{"formula": "dissociation step acacH(ad) → acac(ad) + H(ad) on the Ir(211) facet", "case": "Hacac: acetylacetone (enol), acac: acetylacetonate", "xc": "harmonic transition-state theory on optB88-vdW//rev-vdW-DF2", "remark": "the same calculation in rev-vdW-DF2 missed its lab check on barriers", "log10 of the forward rate constant in s⁻¹ (200 °C)": 7.1, "log10 of the forward rate constant in s⁻¹ (300 °C)": 8.1, "log10 of the forward rate constant in s⁻¹ (400 °C)": 8.9, "log10 of the backward rate constant in s⁻¹ (300 °C, per site at unit coverages)": 1.6, "log10 of the reaction probability per collision from the gas (300 °C)": 0.0}
{"formula": "CHCCHC_ad → 2 CHC_ad on Ru(0001)", "xc": "harmonic transition-state theory on RPBE//rev-vdW-DF2", "log10 of the forward rate constant in s⁻¹ (200 °C)": 0.3, "log10 of the forward rate constant in s⁻¹ (300 °C)": 2.7, "log10 of the forward rate constant in s⁻¹ (400 °C)": 4.3, "log10 of the backward rate constant in s⁻¹ (300 °C, per site at unit coverages)": 1.8}
{"formula": "conversion of adsorbed CHCCHCHCCH and adsorbed oxygen into adsorbed CHCCHCHCC and adsorbed OH on Mo(111)", "xc": "harmonic transition-state theory on r2SCAN+rVV10//rev-vdW-DF2", "remark": "the same calculation in rev-vdW-DF2 missed its lab check on barriers", "log10 of the forward rate constant in s⁻¹ (200 °C, per site at unit coverages)": 0.2, "log10 of the forward rate constant in s⁻¹ (300 °C, per site at unit coverages)": 2.4, "log10 of the forward rate constant in s⁻¹ (400 °C, per site at unit coverages)": 4.0, "log10 of the backward rate constant in s⁻¹ (300 °C, per site at unit coverages)": 5.0}
{"formula": "surface reaction CHCH2CCCH_ads → CH2CCCH_ads + CH_ads over Rh(211)", "xc": "harmonic transition-state theory on rev-vdW-DF2", "remark": "this method missed its lab check on barriers", "log10 of the forward rate constant in s⁻¹ (200 °C)": 6.1, "log10 of the forward rate constant in s⁻¹ (300 °C)": 7.4, "log10 of the forward rate constant in s⁻¹ (400 °C)": 8.3, "log10 of the backward rate constant in s⁻¹ (300 °C, per site at unit coverages)": 1.2}